When Tm4O4(BO3)Cl (P21/c) is calculated with r2SCAN with HSE06 band edges, the p-type limit of EF − EV is 1.18 eV and the n-type doping limit below the CBM is 1.16 eV.